Simulation summary

Task: estimate the harmonic transition-state theory on r²SCAN+rVV10//rev-vdW-DF2 result for the surface reaction SiIOCH(CH3)2_ads → SiOCH(CH3)2_ads + I_ads on Ti5Si3(0001), Si/Ti termination (remark: the same calculation in rev-vdW-DF2 missed its lab check on barriers; run without spin, with rev-vdW-DF2's change with spin added; the program warned about an electronic state).
Answer: log10 k_fwd (s⁻¹) at 200 °C 3.5, log10 k_fwd (s⁻¹) at 300 °C 5.1, log10 k_fwd (s⁻¹) at 400 °C 6.2 and lg(k_rev/s⁻¹) at 300 °C, site-normalised, unit coverages -2.5

Task: estimate the harmonic transition-state theory on RPBE//rev-vdW-DF2 result for the decomposition step of surface-bound cyclic CCCH2CHCHCHCHCH to cyclic CCCH2CHCCHCHCH plus adsorbed H on Rh(100).
Answer: log10 k_fwd (s⁻¹) at 200 °C 7.9, log10 k_fwd (s⁻¹) at 300 °C 8.8, log10 k_fwd (s⁻¹) at 400 °C 9.4 and lg(k_rev/s⁻¹) at 300 °C, site-normalised, unit coverages 8.4

Q: What does harmonic transition-state theory on RPBE//rev-vdW-DF2 give for the reaction Ni(tmeda)Cl* + AlH(CH3)2Cl* → NiH(tmeda)Cl* + Al(CH3)2Cl* on Al-terminated Ni2Al3(10-11) (tmeda: tetramethylethylenediamine) (remark: the barrier may be far too high, as the path may not begin at the reactant's lowest pose)?
A: The log10 of the site-normalized forward rate constant in s⁻¹ at unit coverages, 200 °C is -3.8, the log10 of the site-normalized forward rate constant in s⁻¹ at unit coverages, 300 °C is -1.2, the log10 of the site-normalized forward rate constant in s⁻¹ at unit coverages, 400 °C is 0.6 and the lg(k_rev/s⁻¹) at 300 °C, site-normalised, unit coverages is 1.3.

Q: What does harmonic transition-state theory on rev-vdW-DF2 give for the reaction Cu(CH3C(O)CHC(CH2)O)(acac)* → Cu(acac)* + CH3C(O)CHC(CH2)O* on Al/Cu-terminated η2-CuAl(001) (axes b < c < a) (acac: acetylacetonate) (remark: this method missed its lab check on barriers)?
A: The log10 k_fwd (s⁻¹) at 200 °C is -0.1, the log10 k_fwd (s⁻¹) at 300 °C is 2.3, the log10 k_fwd (s⁻¹) at 400 °C is 3.9 and the lg(k_rev/s⁻¹) at 300 °C, site-normalised, unit coverages is -3.4.

Q: What does harmonic transition-state theory on optB88-vdW//rev-vdW-DF2 give for the CH3OH* → CH3O* + H* step on the (0001) facet of Ru precovered with 1.3 DMBD per nm² (1.59 nm² cell, dmbd: 2,3-dimethylbutadiene) (remark: the same calculation in rev-vdW-DF2 missed its lab check on clean surfaces' barriers)?
A: The log10 k_fwd (s⁻¹) at 200 °C is 8.5, the log10 k_fwd (s⁻¹) at 300 °C is 9.2, the log10 k_fwd (s⁻¹) at 400 °C is 9.8 and the lg(k_rev/s⁻¹) at 300 °C, site-normalised, unit coverages is 4.5.

Task: estimate the harmonic transition-state theory on r²SCAN+rVV10//rev-vdW-DF2 result for the reaction IrCl(CO)3* → IrCl(CO)2* + CO* on Si-terminated IrSi(011) (axes b < a < c) precovered with 7.6 CH3 per nm² (1.57 nm² cell) (remark: the same calculation in rev-vdW-DF2 missed its lab check on clean surfaces' barriers; an adsorbed state may be short-lived; the layer rearranges into a higher form than its reference, and a lower one may exist; may be too fast, as any rise to the separated fragments isn't counted).
Answer: log10 k_fwd (s⁻¹) at 200 °C 5.3, log10 k_fwd (s⁻¹) at 300 °C 6.1 and log10 k_fwd (s⁻¹) at 400 °C 6.7

Q: What does harmonic transition-state theory on rev-vdW-DF2 give for the surface reaction IrO(chd)(ads) → IrO(ads) + chd(ads) on Ir(100) (chd: 1,3-cyclohexadiene) (remark: this method missed its lab check on barriers; the barrier may be far too high, as the path may not begin at the reactant's lowest pose; DFT didn't follow the whole path; the saddle is mainly another motion than the bond's breaking)?
A: The log10 k_fwd (s⁻¹) at 200 °C is -1.9, the log10 k_fwd (s⁻¹) at 300 °C is 0.6, the log10 k_fwd (s⁻¹) at 400 °C is 2.4 and the lg(k_rev/s⁻¹) at 300 °C, site-normalised, unit coverages is -10.1.

Task: estimate the harmonic transition-state theory on r²SCAN+rVV10//rev-vdW-DF2 result for MoCl4* → MoCl3* + Cl* on Si-terminated tetragonal MoSi2(112) with 8.1 Cl/nm² preadsorbed (1.24 nm² cell) (remark: the same calculation in rev-vdW-DF2 missed its lab check on clean surfaces' barriers; the surface itself rearranges; the layer has a lower arrangement that the search missed; may include a further rebuilding of the surface; no saddle, and the path may rise further; may be too fast, as any rise to the separated fragments isn't counted).
Answer: log10 k_fwd (s⁻¹) at 200 °C -12.7, log10 k_fwd (s⁻¹) at 300 °C -8.8 and log10 k_fwd (s⁻¹) at 400 °C -6.1

Q: What does harmonic transition-state theory on r²SCAN+rVV10//rev-vdW-DF2 give for the reaction CH2C(O)CCHCHC* + O* → CHC(O)CCHCHC* + OH* on Pt(111) (remark: the same calculation in rev-vdW-DF2 missed its lab check on barriers)?
A: The log10 of the site-normalized forward rate constant in s⁻¹ at unit coverages, 200 °C is -1.9, the log10 of the site-normalized forward rate constant in s⁻¹ at unit coverages, 300 °C is 0.8, the log10 of the site-normalized forward rate constant in s⁻¹ at unit coverages, 400 °C is 2.6 and the lg(k_rev/s⁻¹) at 300 °C, site-normalised, unit coverages is 1.3.

Task: estimate the harmonic transition-state theory on RPBE//rev-vdW-DF2 result for the reaction Ni(tmeda)Cl2* + Si* → Ni(tmeda)Cl* + SiCl* on Ni/Si-terminated NiSi(010) (axes b < a < c) (tmeda: tetramethylethylenediamine) (remark: a lower minimum lies just before the saddle; may include a sideways shift of the top layer, which this method favours; only an estimate, as no saddle converged; further bonds break past the saddle).
Answer: log10 of the site-normalized forward rate constant in s⁻¹ at unit coverages, 200 °C 11.9, log10 of the site-normalized forward rate constant in s⁻¹ at unit coverages, 300 °C 12.1 and log10 of the site-normalized forward rate constant in s⁻¹ at unit coverages, 400 °C 12.2

Q: What does harmonic transition-state theory on rev-vdW-DF2 give for the elementary step MoCl5* → MoCl4* + Cl* on Cl-covered Mo(321) with 7.2 preadsorbed Cl atoms per nm² (1.11 nm² cell) (remark: this method missed its lab check on clean surfaces' barriers; the layer rearranges into a higher form than its reference, and a lower one may exist; the barrier may be too high, as the path starts above the reactants' lowest state; no saddle was found on the path)?
A: The log10 k_fwd (s⁻¹) at 200 °C is 9.9, the log10 k_fwd (s⁻¹) at 300 °C is 10.5 and the log10 k_fwd (s⁻¹) at 400 °C is 10.9.

Q: What does harmonic transition-state theory on r²SCAN+rVV10//rev-vdW-DF2 give for the reaction AlH3(N(CH3)3)* → AlH3* + N(CH3)3* on Al-terminated θ-CuAl2(001) precovered with 3.3 (Cp) per nm² (1.83 nm² cell) (remark: the same calculation in rev-vdW-DF2 missed its lab check on clean surfaces' barriers; the surface itself rearranges; an adsorbed state may be short-lived; the barrier may be far too high, as the path may not begin at the reactant's lowest pose; the saddle has no imaginary mode on a rigid slab; the layer rearranges into a higher form than its reference, and a lower one may exist; the search may have missed a lower arrangement of the layer; may be too fast, as any rise to the separated fragments isn't counted)?
A: The log10 k_fwd (s⁻¹) at 200 °C is 5.4, the log10 k_fwd (s⁻¹) at 300 °C is 6.8 and the log10 k_fwd (s⁻¹) at 400 °C is 7.7.